Simulation summary

When ordered Mo0.5W0.5IrO4 in P-1 is calculated with PET-OMat-S (machine-learned potential), the G_H is 86.34 GPa, the VRH Young's modulus is 230.1 GPa, the highest zone-center phonon frequency of the computed cell is 828.0 cm⁻¹, the alloy formation enthalpy from the P21/c parent compounds WIrO4 and MoIrO4 is -12.44 meV/atom, the Poisson's ratio (Hill) is 0.333 and the polycrystalline longitudinal sound velocity is 6.013 km/s.
We ran DFT (LDA) on ordered In0.5Al0.5ScO3 in R3 and found that its G_H is 93.66 GPa, its VRH Young's modulus is 243.3 GPa, its C11 is 359.1 GPa, its C12 is 167.8 GPa, its C13 is 127.0 GPa and its C33 is 277.6 GPa.
We ran MACE-MPA-0 (machine-learned potential) on GdEuO2 in R3m and found that its G_H is 33.96 GPa, its VRH Young's modulus is 88.49 GPa, its C11 is 118.0 GPa, its C12 is 52.96 GPa, its C13 is 49.28 GPa and its C33 is 135.0 GPa.
We ran MACE-MPA-0 (machine-learned potential) on Al5AsP2Sb2 in P1 and found that its G_H is 34.87 GPa, its VRH Young's modulus is 90.22 GPa, its highest zone-center phonon frequency of the computed cell is 381.7 cm⁻¹ and its alloy formation enthalpy from the C2 parent compounds Al5As3Sb2 and Al5P3Sb2 is 0.087 meV/atom.
When ZrCo6Si4Ge2 in P3m1 is calculated with PET-OMat-S (machine-learned potential), the G_H is 114.8 GPa, the VRH Young's modulus is 286.1 GPa, the highest zone-center phonon frequency of the computed cell is 449.5 cm⁻¹, the alloy formation enthalpy from the P6/mmm parent compounds ZrCo6Ge6 and ZrCo6Si6 is -5.184 meV/atom, the Poisson's ratio (Hill) is 0.247 and the polycrystalline longitudinal sound velocity is 6.879 km/s.
We ran DFT-PBEsol on HfZr2Si3N8 in Pm and found that its G_H is 39.40 GPa, its VRH Young's modulus is 106.1 GPa, its highest zone-center phonon frequency of the computed cell is 946.6 cm⁻¹, its Poisson's ratio (Hill) is 0.346, its polycrystalline longitudinal sound velocity is 5.757 km/s and its S-wave velocity of the polycrystalline material is 2.791 km/s.
When Ni3Sn3Bi in Cm is calculated with MACE-MPA-0 (machine-learned potential), the G_H is 39.99 GPa, the VRH Young's modulus is 104.6 GPa, the Poisson's ratio (Hill) is 0.308, the polycrystalline longitudinal sound velocity is 3.960 km/s, the S-wave velocity of the polycrystalline material is 2.084 km/s and the Debye temperature from elastic constants is 259.6 K.
When ordered CdS0.5Se0.5 in P-4m2 is calculated with Stillinger-Weber (force field), the G_H is 35.94 GPa, the VRH Young's modulus is 89.14 GPa, the C11 is 107.6 GPa, the C12 is 26.48 GPa, the C13 is 37.37 GPa and the C33 is 96.96 GPa.
We ran PET-MAD-S 1.6+D3(BJ) (machine-learned potential) on Ga4AlP3As2 in Imm2 and found that its G_H is 45.72 GPa and its VRH Young's modulus is 113.9 GPa.
When ScAlGa2O6 in R3 is calculated with MACE-MPA-0 (machine-learned potential), the G_H is 85.07 GPa, the VRH Young's modulus is 222.2 GPa, the highest zone-center phonon frequency of the computed cell is 657.0 cm⁻¹, the alloy formation enthalpy from the R3c parent compounds AlGaO3 and ScGaO3 is 18.77 meV/atom, the Poisson's ratio (Hill) is 0.306 and the polycrystalline longitudinal sound velocity is 7.781 km/s.
When NaAg3Li4S4 in P-43m is calculated with PBE+D3(BJ), the G_H is 17.65 GPa, the VRH Young's modulus is 47.75 GPa, the highest zone-center phonon frequency of the computed cell is 341.9 cm⁻¹, the alloy formation enthalpy from the F-43m parent compounds NaLiS and AgLiS is 4.209 meV/atom, the Poisson's ratio (Hill) is 0.352 and the polycrystalline longitudinal sound velocity is 4.404 km/s.
When BiSbSe2Te in R3m is calculated with MACE-MPA-0+D3(BJ) (machine-learned potential), the G_H is 16.27 GPa, the VRH Young's modulus is 42.59 GPa, the C11 is 68.66 GPa, the C12 is 28.22 GPa, the C13 is 26.53 GPa and the C33 is 43.41 GPa.
When ordered RbSn2Cl2.5Br2.5 in Cm is calculated with DFT-PBEsol, the G_H is 10.47 GPa, the VRH Young's modulus is 26.35 GPa, the highest zone-center phonon frequency of the computed cell is 220.4 cm⁻¹, the Poisson's ratio (Hill) is 0.258, the polycrystalline longitudinal sound velocity is 2.718 km/s and the S-wave velocity of the polycrystalline material is 1.553 km/s.
When Hf3SSe5 in Cm is calculated with r2SCAN+D3(BJ), the G_H is 24.67 GPa, the VRH Young's modulus is 59.82 GPa and the Poisson's ratio (Hill) is 0.212.
When ordered Mg0.5Zn0.5Br0.75Cl1.25 in P1 is calculated with PET-OMat-S+D3(BJ) (machine-learned potential), the G_H is 12.15 GPa, the VRH Young's modulus is 31.09 GPa, the highest zone-center phonon frequency of the computed cell is 321.4 cm⁻¹, the alloy formation enthalpy from the C2/m parent compounds MgZnCl4 and MgZnBr4 is 7.272 meV/atom and the Poisson's ratio (Hill) is 0.279.
We ran DFT-PBE on ordered Ga0.5Al0.5As0.5Sb0.5 in P3m1 and found that its G_H is 33.24 GPa, its VRH Young's modulus is 83.12 GPa, its C11 is 105.2 GPa, its C12 is 35.72 GPa and its C13 is 24.39 GPa.